Computed values

We ran RPBE + harmonic transition-state theory on rescaled r2SCAN geometries and vibrations on Cl migration by the interstitial mechanism in Au (space group Fm-3m) (under 1 bar each of HCl and H2, as if the solution stayed dilute and no compound formed) (remark: not checked against measurements; the small cell strains the interstitial, raising its energy; the small cell strains the saddle, raising its energy; the barrier differs much at the rougher settings that chose the path) and found that its log₁₀[Φ/(atoms m⁻¹ s⁻¹)] at 100 °C is -40.9, its log₁₀[Φ/(atoms m⁻¹ s⁻¹)] at 400 °C is -14.6 and its log₁₀[Φ/(atoms m⁻¹ s⁻¹)] at 800 °C is -2.3.